{"formula": "C1 Nb4 Zn2", "sg": "Fd-3m", "xc": "DFT (r2SCAN)", "lightness in the CIE L*a*b* color space": 79, "a* coordinate in CIELAB color space": 3, "CIELAB b* (+ yellow, − blue)": 1, "C*ab": 3}
{"formula": "Mo1 O6 Y2", "sg": "I41/acd", "xc": "DFT (r2SCAN)", "hole effective mass in the ab plane [mₑ]": 1.3}
{"formula": "Ca2 In1 Zn7", "sg": "P-4m2", "xc": "DFT (r2SCAN)", "maximum ρλ over the transport axes [×10⁻¹⁶ Ω m²]": 14.0}
{"formula": "WIr3Ga2", "sg": "P4/mmm", "xc": "DFT (r2SCAN)", "average imaginary part of the interband relative permittivity (800–2500 nm)": 32}
{"formula": "As2 Ca1 Cs2 Yb1", "sg": "P-4m2", "xc": "r²SCAN+rVV10", "mean Cs Bader volume [Å³]": 41.7, "mean Ca Bader volume [Å³]": 15.5, "mean Yb Bader volume [Å³]": 20.2, "mean As Bader volume [Å³]": 48.1}
{"formula": "Al1 Ba3 Ga1 Sn2", "sg": "Imm2", "xc": "DFT (r2SCAN)", "ΔEf [eV per atom]": -0.69}
{"formula": "Na2 O6 Rh2 Sn1", "sg": "C2/m", "xc": "DFT (r2SCAN)", "hole mass along the b-axis [mₑ]": 4.5, "mh* (4° from a) [mₑ]": 5.5, "hole effective mass at 4 degrees from the direction perpendicular to the ab plane [mₑ]": 38}
{"formula": "Al5 Ba3 Sn1 Sr2", "sg": "P-6m2", "xc": "DFT (r2SCAN)", "modulus of elasticity in shear [GPa]": 20.1, "Young's modulus (Y) [GPa]": 50.5, "Poisson ratio (ν)": 0.26, "density [g/cm^3]": 4.07, "bulk modulus −V(∂P/∂V) [GPa]": 34.4, "universal elastic anisotropy index": 0.01}
{"formula": "S8 Sr1 W6", "sg": "R-3", "xc": "DFT (r2SCAN)", "R(450 nm) [%]": 40, "R(550 nm) [%]": 39, "R(633 nm) [%]": 35, "R(650 nm) [%]": 34}
{"formula": "Hf1 Mg5", "sg": "P4/mmm", "xc": "DFT (r2SCAN)", "width of the energy range where the principal components of Re ε differ in sign [eV]": 0.00, "average imaginary part of the interband relative permittivity (800–2500 nm)": 60}
{"formula": "In1 La2 Pt2", "sg": "P4/mbm", "xc": "DFT (r2SCAN)", "wavelength of the dip in R(λ) [nm]": 480, "reflectivity at the dip wavelength [%]": 42}
{"formula": "Rh2ZnGa", "sg": "P4/mmm", "xc": "DFT (r2SCAN)", "lightness in the CIE L*a*b* color space": 76, "a* coordinate in CIELAB color space": -2, "CIELAB b* (+ yellow, − blue)": 0.00, "C*ab": 2}
{"formula": "Sc4PtGa3", "sg": "P4/mmm", "xc": "DFT (r2SCAN)", "400–700 nm absorption cross section per volume of a sphere in water in the small-particle limit [μm²/μm³]": 16, "700–1350 nm absorption cross section per volume of a sphere in water in the small-particle limit [μm²/μm³]": 3.9}
{"formula": "Ho1 N5 Sm4", "sg": "I4", "xc": "DFT (r2SCAN)", "remark": "4f levels left out", "density [g/cm^3]": 8.81}
{"formula": "Ba3Ga(BO3)3", "sg": "R-3", "xc": "DFT (r2SCAN)", "ΔEf [eV per atom]": -2.85}
{"formula": "Al1 Br1 Ca2 O3", "sg": "P4/nmm", "xc": "r²SCAN+rVV10 shifted to the HSE06 gap", "direct optical absorption onset E_onset at 1 μm⁻¹ [eV]": 6.58, "calculated blueshift of the absorption onset from the bandgap [eV]": 0.81, "direct optical absorption onset E_onset at 10 μm⁻¹ [eV]": 7.11, "589 nm absorption coefficient due to k-conserving transitions [per μm]": 0.00, "ideal PCE at 0.5 μm absorber thickness (direct transitions only) [%]": 0.0}
{"formula": "Co14 Cr1 Ni1", "sg": "P4/mmm", "xc": "DFT (r2SCAN)", "principal component of the electric field gradient at the chromium site [×10²¹ V/m²]": -0.97, "EFG asymmetry parameter η at the Cr site": 0.00, "Cr quadrupolar coupling magnitude [MHz]": 3.51, "highest pure quadrupole resonance frequency of chromium [MHz]": 1.76, "principal component of the electric field gradient at the nickel site [×10²¹ V/m²]": -0.88, "EFG asymmetry parameter η at the Ni site": 0.00}
{"formula": "Pa3 Rb3 S8 U1", "sg": "R-3m", "xc": "r²SCAN+rVV10", "DOS at the Fermi level (SOC included) [per eV per atom]": 0.59}
{"formula": "Sc2 Y1 Zn2", "sg": "P4/mbm", "xc": "DFT (r2SCAN)", "per-atom electron population of the occupied Y(4d) states": 2.4, "centre of gravity of the occupied Y 4d states with respect to the Fermi energy [eV]": -1.18, "per-atom electron population of the occupied Sc(3d) states": 2.0, "centre of gravity of the occupied Sc 3d states with respect to the Fermi energy [eV]": -1.16, "per-atom electron population of the occupied Zn(3d) states": 9.9, "centre of gravity of the occupied Zn 3d states with respect to the Fermi energy [eV]": -7.16}
{"formula": "Al2 Ca1 Ga2 Mg1", "sg": "P-3m1", "xc": "DFT (r2SCAN)", "principal component of the electric field gradient at the aluminum site [×10²¹ V/m²]": 1.78, "EFG asymmetry parameter η at the Al site": 0.00, "Al quadrupolar coupling magnitude [MHz]": 6.31, "highest pure quadrupole resonance frequency of aluminum [MHz]": 1.89}
{"formula": "Na3PSe3S", "sg": "R3c", "xc": "DFT (r2SCAN)", "principal component of the electric field gradient at the sodium site [×10²¹ V/m²]": -0.85, "EFG asymmetry parameter η at the Na site": 0.27, "Na quadrupolar coupling magnitude [MHz]": 2.14, "highest pure quadrupole resonance frequency of sodium [MHz]": 1.08, "principal component of the electric field gradient at the phosphorus site [×10²¹ V/m²]": -0.98, "EFG asymmetry parameter η at the P site": 0.00}
{"formula": "Se3 Sn1 Ti1", "sg": "P21/m", "xc": "r²SCAN+rVV10", "per-atom electron population of the occupied Ti(3d) states": 2.6, "centre of gravity of the occupied Ti 3d states with respect to the Fermi energy [eV]": -2.97, "per-atom electron population of the occupied Sn(5s) states": 1.8, "centre of gravity of the occupied Sn 5s states with respect to the Fermi energy [eV]": -6.26, "per-atom electron population of the occupied Sn(5p) states": 1.8, "per-atom electron population of the occupied Se(4p) states": 4.5}
{"formula": "Hf1 Mo14 Nb1", "sg": "Cmmm", "xc": "DFT (r2SCAN)", "interband contribution to ε2 at 0.5 eV": 54, "interband contribution to ε2 at 0.75 eV": 34, "interband contribution to ε2 at 1 eV": 34, "interband contribution to ε2 at 1.25 eV": 37, "interband contribution to ε2 at 1.5 eV": 34, "interband contribution to ε2 at 2 eV": 29}
{"formula": "Cr1 Mg6 O8 V1", "sg": "P4/mmm", "xc": "r²SCAN+U", "Fermi-level DOS projected onto Cr 3d orbitals (per eV per Cr atom)": 0.79, "Fermi-level DOS projected onto V 3d orbitals (per eV per V atom)": 0.007, "Fermi-level DOS projected onto O 2p orbitals (per eV per O atom)": 0.024}